| formula | space group | functional | result |
|---|---|---|---|
| MgPd2Al9 | I41/amd | DFT-r2SCAN | ρλ along the worst axis 24.1 ×10⁻¹⁶ Ω m² |
| Au6 Sc1 Y1 | C2/m | DFT-r2SCAN | ρλ along the worst axis 15.1 ×10⁻¹⁶ Ω m² |
| La2Ir3PdAl4 | P-4m2 | DFT-r2SCAN | ρλ along the worst axis 25.1 ×10⁻¹⁶ Ω m² |
| BaCaGa2Si2 | P63/mmc | DFT-r2SCAN | ρλ along the worst axis 30.0 ×10⁻¹⁶ Ω m² |
| Hf1 La1 Pd6 | P4/mmm | DFT-r2SCAN | ρλ along the worst axis 34.0 ×10⁻¹⁶ Ω m² |
| Co1 Ga1 V1 | P-62m | DFT-r2SCAN | ρλ along the worst axis 43.4 ×10⁻¹⁶ Ω m² |
| ZrFe4P2 | P42/mnm | DFT-r2SCAN | ρλ along the worst axis 19.1 ×10⁻¹⁶ Ω m²; spin polarization P of the electric current 23 % |
| La3 Ni4 Zn7 | C2/m | DFT-r2SCAN | ρλ along the worst axis 26.8 ×10⁻¹⁶ Ω m² |